Compound & Symmetry & Case & Method & γ_surf [J m⁻²] \\
\hline
Ru2FePb & Fm-3m & (110) surface, 11.0 Å film & DFT (PBEsol) & 1.66 \\
PtPdGe2 & Pmn2_1, no. 31 & (100)-oriented surface, 5.5 Å film & DFT (PBEsol) & 1.38 \\
EuGe2-type CaSi2 & P-3m1 & (11-20) surface, 5.8 Å film & PET-MAD-S 1.6 (machine-learned potential) & 0.81 \\
NbWO4 & Cmmm & (100) surface, 14.1 Å film & PET-OMAD-S (machine-learned potential) & 1.56 \\